Simulation summary

With r²SCAN+rVV10, we obtain for KTlGe2H6 in Pm, #6 (remark: doubtful) a conduction-band effective mass of 0.41 m_e.
With LDA, we obtain for CF3I in Cmce (at 1.5 GPa) a conduction-band effective mass of 5.28 m_e.
Calculations on Sr2NiPtO6 in P-3m1, #164 with HSE06 yield a conduction-band effective mass of 1.24 m_e.
With GGA-PBEsol, we obtain for Mg2CdHg3O6 in C2/m, #12 a conduction-band effective mass of 0.42 m_e.
Calculations on Mg8Te3Se5 in Cm with SOGGA yield a conduction-band effective mass of 0.19 m_e.
Calculations on PbHg3STe3 in Pmm2, #25 with r²SCAN (remark: doubtful) yield a conduction-band effective mass of 0.27 m_e.
Calculations on Mg6SSeTe4 in P3m1, #156 (+3.38% shear, axes [0001] and [11-20]) with HSE06 yield a conduction-band effective mass of 0.25 m_e.
Calculations on HgCd4Te5 in R3m, #160 with r²SCAN+rVV10 yield a conduction-band effective mass of 0.06 m_e.
Calculations on AgNCO in P21/m (at 4.5 GPa) with PBEsol+D3(BJ) yield a conduction-band effective mass of 1.56 m_e.
With GGA-PBEsol, we obtain for wurtzite AlN in P63mc (+1.5% shear strain between [1-100] and [11-20]) a conduction-band effective mass of 0.30 m_e.
With LDA, we obtain for Pb2SSe in P3m1, #156 a conduction-band effective mass of 0.34 m_e.
Calculations on SrHfPb2O6 in F-43m, #216 with r²SCAN+rVV10 yield a conduction-band effective mass of 0.37 m_e.
Calculations on As4Se2S3 in C2/c, #15 (-3.6% strain applied along the [100] axis) with HSE06+D3(BJ) yield a conduction-band effective mass of 0.53 m_e.
Calculations on Cs3KRb2O6 in Imm2, #44 with GGA-PBEsol yield a conduction-band effective mass of 0.60 m_e.
With SCAN+rVV10, we obtain for post-perovskite MgGeO3 in Cmcm a conduction-band effective mass of 0.31 m_e.
With GGA-PBEsol, we obtain for KSnH in P21/m, #11 a conduction-band effective mass of 0.13 m_e.
With r²SCAN, we obtain for Cs6BiSbS6 in R3m, #160 a conduction-band effective mass of 0.84 m_e.
With r²SCAN, we obtain for Mg2RuH6 in Fm-3m, #225 (-2% strain applied along the [111] axis) a conduction-band effective mass of 0.72 m_e.
With r²SCAN, we obtain for ZrGeO4 (zirconium germanate) in P21/c, #14 (remark: doubtful: the result may have an error that comes from the set-up or the analysis) a conduction-band effective mass of 0.80 m_e.
Calculations on AlGa4NP4 in P1, #1 (under biaxial strain of -2.4% in the (001) plane) with AK13 (remark: doubtful) yield a conduction-band effective mass of 0.40 m_e.
Calculations on Na2AlGaSSe3 in P1, #1 with AM05 yield a conduction-band effective mass of 0.25 m_e.
Calculations on Cs2Hg2Br2I3Cl in Pm (+0.8% uniaxial strain along [001]) with HSE06 (remark: doubtful: it relaxed to a cell whose proportions differ from the given one's by over 8%) yield a conduction-band effective mass of 0.54 m_e.
Calculations on AuRhO2 in R-3m, #166 (+5.4% shear, axes [1-100] and [0001]) with r²SCAN (remark: doubtful) yield a conduction-band effective mass of 0.53 m_e.
With r²SCAN, we obtain for Ag3TlGa2S6 in I-4, #82 a conduction-band effective mass of 0.14 m_e.